anatase TiO2 with 4 Ta for Ti and 1 Ti vacancy in 16 formula units, lowest arrangement found, stress-free, space group C2, the ideal anatase cell's axes a ≤ b by DFT (LDA) (remark: not checked against measurements) → lattice constant a 3.801 angstrom, b 3.801 angstrom, c-axis length 9.398 angstrom, volume per formula unit 33.95 Å^3, maximum lattice angle deviation from 90° 0.1 deg
amorphous Ta2O5 with 4.7 OH per nm², reaction C4H12NOSi* + H2O → C4H13NOSi + OH* at a full inhibitor layer of bis(dimethylamino)dimethylsilane (bound by SiMe2(NMe2)2 + H* → SiC4H12N* + C2H7N; 3.1 per nm²), 1.27 nm² cell by rev-vdW-DF2//r2SCAN+rVV10 (remark: r2SCAN+rVV10 missed its lab check on layers' densities and losses; one patch of a glass that a learned potential made; the slab has a lower form) → reaction energy before product desorption, relative to the separated reactants 0.38 eV, reaction energy to the fully separated products, referenced to the separated reactants 1.01 eV, desorption energy of the gaseous by-product 0.63 eV
BCl3 on the 2×1 reconstructed Ge(100) surface terminated by one Cl per dimer atom, associative (non-dissociative) adsorption at 0.78 nm⁻² by ωB97M-V//r2SCAN+rVV10 (remark: not checked against measurements) → E_slab+ads − E_slab − E_ads,free -0.28 eV
indium(III) arsenide (InAs) [F-43m], under [100] uniaxial tensile stress by DFT (r2SCAN) → true stress at 30% tensile strain 15.3 GPa, true stress at 32.5% tensile strain 15.5 GPa, true stress at 35% tensile strain 15.4 GPa, true stress at 37.5% tensile strain 14.5 GPa
Mo(CH3NCH2)(N(CH3)2)3 adsorbed on Mo/N-terminated β-Mo2N(001) by rev-vdW-DF2 (remark: this method missed its lab check) → ΔE_form (ref. Mo(s), CH4(g), NH3(g), H2(g)) 5.04 eV
indium(III) nitride (InN), Ta substitutional on In by r2SCAN with HSE06 band edges (remark: a further charge may be stable; this method missed its lab check) → most positive stable charge 2 e, lowest stable net charge 0.00 e
intermediate of the gas-phase protolysis Ti(N(CH3)2)3Cp + HCl → Ti(N(CH3)2)2CpCl + HN(CH3)2, singlet, whose only reacting bonds are the old Ti-N and the new H-N, off the path by ωB97X-D3(BJ) → scissile Ti–N bond distance 2.13 angstrom, bond order (Mayer) of the Ti–N bond broken on going from reactants to products 0.59, scissile H–Cl bond distance 1.91 angstrom, bond order (Mayer) of the H–Cl bond broken on going from reactants to products 0.39, distance between the Ti and Cl atoms that become bonded in the reaction 3.99 angstrom, Mayer bond order of the Ti–Cl bond formed in the reaction 0.11
elementary step CoH* + H* ⟶ Co* + H2* on Al/Co-terminated CoAl(110) by RPBE//rev-vdW-DF2 (remark: this method puts whole depositions too far uphill; may include the slab's own magnetism; the program warned about an electronic state) → ΔE of reaction with adsorbates at infinite separation 0.75 eV
MoOCl4 + SiH2Cl2 → Mo(SiH2ClO)Cl5 (addition, gas phase) by transition-state theory with Eckart tunneling on r2SCAN-D4//ωB97X-D3(BJ) (remark: not checked against measurements; may be far slower at low pressure) → log10 of the bimolecular rate constant in cm³/(molecule·s) at 100 °C (high-pressure limit) -28.5, log10 of the bimolecular rate constant in cm³/(molecule·s) at 200 °C (high-pressure limit) -25.7, log10 of the bimolecular rate constant in cm³/(molecule·s) at 300 °C (high-pressure limit) -23.9, log10 of the bimolecular rate constant in cm³/(molecule·s) at 400 °C (high-pressure limit) -22.5
alpha-quartz SiO2 [P3221], C on O's site next to C on Si's site, charge -1, spin 1/2, about C1 symmetry, nucleus: O with 1 C at 1.42 Å and 1 Si at 1.61 Å, 2.41 Å from the atom with the most spin by PBEsol on HSE06 geometries (remark: this charge is never the stable one) → ¹⁷O isotropic hyperfine coupling constant -24.8 MHz, uniaxial hyperfine constant b of the oxygen-17 nucleus (A∥ = a + 2b) -2.99 MHz, oxygen-17 quadrupole coupling constant (QCC) -9.51 MHz, Voronoi atomic spin population ρ 0.021 electrons
fivefold-coordinated site on the α-AlF3 (01-12) surface, reaction Al* + F* + Hacac(g) → Al(acac)* + HF(g) at a top Al atom (originally bonded to 5 F), lateral cell area of 1.92 nm² by ωB97M-V//r2SCAN+rVV10 (remark: not checked against measurements) → reaction energy of ligand uptake -1.32 eV
InGaZnO4 [P2/m], vacancy of In, Ga and Zn ordered in rows, charge -1, spin 1, on the In site with 6 O at a mean 2.19 Å, about C2h symmetry, nucleus: Ga with 5 O at 1.87 to 2.17 Å, 4.8 Å from the atom with the most spin, mean of 4 alike by DD-PBE0 on HSE06 geometries (remark: this charge is never the stable one; the isotropic part lacks core polarization) → ⁶⁹Ga isotropic hyperfine coupling -1.47 MHz, axial hyperfine coupling constant b of ⁶⁹Ga (with A∥ = a + 2b) 0.11 MHz
N2/fluorinated β-Ga2O3(010) (F_t 2.9 nm⁻², F_br 8.7 nm⁻²), associative (non-dissociative) adsorption at 0.73 nm⁻² by r2SCAN+rVV10 (remark: the surface is metastable, as it has a lower form) → Bader charge on the adsorbate (net, positive for electron loss) 0.05 e, vacuum-level change caused by the adsorbate -0.31 eV
gaseous SiCpF3⁺, doublet, cation of: (cyclopentadienyl)trifluorosilane by ωB97X-D3(BJ) → shortest Si–C bond length (central atom to ligand) 1.902 angstrom, maximum Si–C distance (central atom to ligand) 3.659 angstrom, Si–F distance (center to ligand) 1.562 angstrom, minimum Cp–Si–F angle 84 deg, max ∠(Cp–Si–F) 117 deg, F-Si-F bond angle (min.) 111 deg
the aqueous cleavage of the Si-O bond of Si(OH)3-OH by acetic acid, 3 further explicit waters, etchant at 1 mol/L, associative path by B3LYP-D4/C-PCM (remark: this method missed its lab check) → ΔG at 25 °C from the lower to the upper of the two points defining the ωB97M-V barrier 67.5 kJ mol⁻¹
bare (110) face of tungsten, reaction Hf(NMe2)4 → C8H23HfN4* + H* (by C-H scission; Hf(NMe2)4 = tetrakis(dimethylamido)hafnium) at a full inhibitor layer of thiophene (bound by thiophene → C4H4S*; 2.7 per nm²), less one molecule per cell,, 1.48 nm² periodic slab, gas held at 10 Pa by transition-state theory on optB88-vdW//r2SCAN+rVV10 (remark: not checked against measurements; assumes that the H is carried off; with estimated vibrations) → base-10 logarithm of the per-site net rate in s⁻¹ at 150 °C, assuming no competing reactions -0.2, base-10 logarithm of the per-site net rate in s⁻¹ at 250 °C, assuming no competing reactions -1.4, base-10 logarithm of the per-site net rate in s⁻¹ at 350 °C, assuming no competing reactions -2.3